Within PBEsol on HSE06 geometries, a substitutional tungsten impurity at the hafnium site (W_Hf) in o-hafnium(IV) oxide [Pca21] (charge -2, spin 1, about C1 symmetry, nucleus: Hf with 7 O at 2.08 to 2.27 Å, 3.78 Å from the atom with the most spin) (remark: hardly checked against measurements for such a metal; this charge is never the stable one; the electron may be partly the host's own; the isotropic part lacks core polarization) is found to have an A_iso(¹⁷⁷Hf) of 6.61 MHz and an axial part (A∥ − A_iso)/2 of the ¹⁷⁷Hf hyperfine tensor of 0.47 MHz.